Calculations on Ni$_{2}$CaSiAs (I4mm, #107) with r²SCAN yield an average volume per atom of 15.6 Å^3/atom. With r2SCANh, we obtain for Cs2AgTlCl4F2 (I4/mmm) an average volume per atom of 26.4 Å^3/atom.